Calculated properties

Crystal	Space group	System	Functional	Remark	net spin magnetic moment per cell [μB]	Largest atomic spin magnetic moment [μB]
monoclinic YScGa₄N₆	Cm	Zn at the Ga position (site 2 of 2), x_Zn = 25%	DFT-r2SCAN	-	1	0.236
trigonal Ca₂AsCl	P3m1	neutral Cl vacancy, simulation box of 36 atoms	HSE06@PBE	doubtful: a single step from semilocal orbitals may not be sound here	1	0.016
InGaAlAs3	Pmm2	Cd substituting for In, 1 in 4	DFT-PBEsol	doubtful	0.112	0.023
tetragonal TiTaCo₃Al₃	P4̄m2	neutral Ti antisite on the Al site (next to 4 Al, 4 Co and 4 Ta), simulation box of 32 atoms	DFT-PBEsol	doubtful	1.665	0.589
MgZnGe2O6	R3	N substituting for O (3-fold site), 1 in 24	PW91	-	1	0.784
tetragonal Cs₂ClBr	P4/mmm	Se at the Cl position, 1 out of 8	r²SCAN+rVV10	-	1	0.492
CsBrF4	C2/m	Se substituting for Br (site 2 of 2), 1 in 4	revPBE	-	1	0.628
monoclinic CdSn₅S₆	Pm	In at the Sn position (site 3 of 5), 1 out of 10	rVV10	doubtful	0.437	0.059
Ba5SrO6	C2/m	neutral O vacancy (next to 4 Ba and 2 Sr), 24-atom cell	DFT-PBE	-	0.000	0.000
alpha-quartz SiO2	P3221	B substituting for Si, 11.1% B	DFT-PBE	-	1	0.219
cubic HgMnO₃	Pm3̄m	Ag at the Hg position, x_Ag = 25%	HSE03	-	13	2.509
hexagonal boron nitride	P6̄m2	O at the N position (site 1 of 2), 1 out of 18	DFT (LDA)	doubtful	0.394	0.015